First-principles data

r2SCAN+rVV10//rev-vdW-DF2 predicts that Si3H8 adsorbed on Co/Si-terminated CoSi(100) precovered with 1.9 (Cp) per nm² (1.56 nm² cell) (remark: the same calculation in rev-vdW-DF2 missed its lab check on clean surfaces; an adsorbate has partly split; an adsorbed state may be short-lived; it may split as it lands; the slab's lower magnetic state isn't used) has an adsorption energy (negative values indicate binding) of -3.62 eV.

RPBE on rescaled r2SCAN geometries predicts that P trapped at a vacancy of Si in Ni3Si (Pm-3m) (P next to 12 Ni) (remark: not checked against measurements; the small cell strains the interstitial, raising its energy) has an Eb of interstitial P to the vacancy (no ZPE, Eb > 0 for attraction) of 5.12 eV and a zero-point-corrected vacancy binding energy E_bind of interstitial P (ZPE from r2SCAN, positive when binding is favorable) of 5.16 eV.

HSE06-D3(BJ)//r2SCAN+rVV10 predicts that the etch step (*N)2(*NH)Ti(NH2) + HF(g) + H2O(g) → (*N)2(*NH)TiF + H2O(g) + NH3(g) (HF replacing NH2, with H2O as the proton's relay; Ti in place of the reacting Si atom) on NH₂/NH-terminated β-Si₃N₄(0001) (6.0 NH₂/nm², 6.0 NH/nm²) (computational cell spanning 1.50 nm² in the surface plane) (remark: r2SCAN+rVV10 missed its lab check on barriers; a higher saddle may lie on the way; a proton is already shared or passed in the adsorbed state) has an activation barrier relative to the adsorbed reactants of 0.46 eV.

LAK on r2SCAN geometries gives an O atom (bonded to 3 Ga; 3.45 Å from the defect) at an O vacancy holding one H (charge -1; as H on metal; the missing O was bonded to 3 Ga; nearest metals Ga at 1.7 Å, Ga at 1.8 Å, Ga at 2.2 Å, In at 3.2 Å and Ga at 3.4 Å) in amorphous In-Ga oxide (In:Ga = 1:5) (remark: such values missed their lab check; a learned potential made the glass; metals trap two of the electrons, and in HSE06 such forms are almost never as stable as charge +1) a nuclear quadrupole coupling constant C_Q of ¹⁷O of 5.63 MHz.

rev-vdW-DF2 gives the surface reaction HCOOH(ads) → HCOO(ads) + H(ads) on Cp-covered Rh(111) (1.3 Cp nm⁻²) (1.57 nm² of surface per periodic cell) (remark: this method missed its lab check on clean surfaces' barriers; the clean surface's cell may differ in width) a transition-state energy relative to that on the clean surface, both referenced to the gas phase of -0.11 eV.

r2SCAN+rVV10 predicts that Mg at the coincidence interface of Rh(111) with two sheets of graphene (one solute atom per 0.81 nm², matched at 13:16 surface cells, rotated by 13.9°, graphene strained by -1.6% and -1.6%) (remark: the same calculation in r2SCAN missed its lab check; an idealized interface, with no sites tried inside the graphene; the host has moments that may be an artifact) has a free-surface minus interface segregation energy per solute atom (Rice-Wang, negative = embrittling), with the solute on the Rh fracture surface of -0.15 eV and a work of separation with solute minus that without, per area (solute on the Rh side of the fracture) of -0.03 J/m2.

G0W0@ωB97X-D3(BJ)//ωB97X-D3(BJ) predicts that gaseous Mo(CO)(PF3) (name: carbonyl(trifluorophosphine)molybdenum) (remark: not checked against measurements; a ground state's spin is unsure) has a binding energy of occupied level 13, counted from the highest, with levels of like energy grouped of 15.4 eV, a binding energy of occupied level 14, counted from the highest, with levels of like energy grouped of 16.5 eV, a binding energy of occupied level 15, counted from the highest, with levels of like energy grouped of 17.6 eV, a binding energy of occupied level 16, counted from the highest, with levels of like energy grouped of 18.3 eV, a binding energy of occupied level 17, counted from the highest, with levels of like energy grouped of 21.7 eV and a binding energy of occupied level 18, counted from the highest, with levels of like energy grouped of 33.3 eV.

rev-vdW-DF2 predicts that the band of the Si-O stretch of OH bonded to Si (mixed with the motion of the slab's own bonds; bend of OH bonded to Si; the higher in wavenumber of 2 such; 4 modes per cell) at the reacting site before the step Ga-O-H* + HfCl4 → Ga-O-HfCl3* + HCl (earlier: GaMe3 binds at O-H and loses Me as CH4, then H2O replaces the grafted group's Me with OH, releasing CH4 (twice)) on α-cristobalite SiO2(101) with 4.9 single silanols per nm² (1.6 nm² cell) (remark: such values missed their lab check in r2SCAN+rVV10) has an intensity-weighted band center in the harmonic approximation of 951 cm⁻¹.

rev-vdW-DF2 predicts that the band of the antisymmetric C-H stretch of CH3 bonded to Al and Ir (the lower in wavenumber of 2 such; one mode per cell) at the reacting site before the step Cl* + AlMe2* → AlMe2Cl (earlier: AlMe2Cl monomer dissociates at its bond to Cl) on Ir(111) (clean) (cell covering 1.0 square nanometres) has a mean internuclear distance r of the bonds taking part in the stretch of 1.109 Å.

DFT-HSE06 gives a Ga dangling bond (backed by three N) with added O near the interface of Al2SiO5 on GaN(0001) (0.8 Å into the GaN from interface 1, the Ga face, (0001), of GaN against Al2SiO5) (remark: one site in one model; the passivant also bonds to other atoms) a net spin magnetic moment in charge state 0 of 1 Bohr magnetons, a minimum bond length at the O atom (O–Al bond), charge state 0 of 1.836 Å, a partial charge of the oxygen atom from intrinsic atomic orbitals, charge state 0 of -0.53 e and a largest atomic Hirshfeld spin population, on O, charge state 0 of 0.67 Bohr magnetons.

HISS gives a Si dangling bond (backed by three Si) with added O near the interface of HfO2 on Si(001) (0.7 Å into the Si from interface 2, the lower (001) face of Si against HfO2) (remark: one site in one model; the site was built around H, so may be tight; a lower structure may be missing; the passivant also bonds to other atoms; not checked against measurements) a passivation reaction energy referenced to molecular O₂ (EF at Si mid-gap, negative = exothermic) of -5.01 eV and a passivation ΔE (exothermic negative) for reaction with H₂O giving off H₂, Fermi level at gap center of silicon of -2.25 eV.

DFT-r2SCAN gives a Zn atom (bonded to 4 O; 3.84 Å from the defect) at an O vacancy holding one H (charge -1; as H on metal; the missing O was bonded to 3 In and 1 Zn; nearest metals In at 2.0 Å, Zn at 2.4 Å, In at 2.4 Å, In at 2.5 Å and Zn at 2.9 Å) in amorphous indium gallium zinc oxide with an atomic ratio of In:Ga:Zn = 2:1:3 (remark: such values missed their lab check; a learned potential made the glass; metals trap two of the electrons, and in HSE06 such forms are almost never as stable as charge +1; includes a lasting rearrangement of the glass) a ⁶⁷Zn C_Q of 45.4 MHz and an electric-field-gradient (EFG) asymmetry η of 0.21.